DFT results

At the RPBE on rescaled r²SCAN geometries level, an extra Br atom in amorphous WSi2 (in one cell, at the most stable site, with nearby atoms W 2.48, W 2.52, Si 2.81, Si 2.81 Å away, without zero-point energy) (remark: not checked against measurements; a site's energy may be too low, if the glass itself settled; a most stable site has a host atom moved to another place, and a lower one may have been missed; a learned potential made the glass) shows a solution energy per atom at the most stable site relative to Br2 gas of 1.57 eV.
At the RPBE on rescaled r²SCAN geometries level, an additional N atom in a-TiN (no ZPVE, mean of per-cell values) (remark: not checked against measurements; a most stable site has a host atom moved to another place, and a lower one may have been missed; a learned potential made the glass) shows a solution energy per atom at the most stable site relative to N2 gas of -1.63 eV.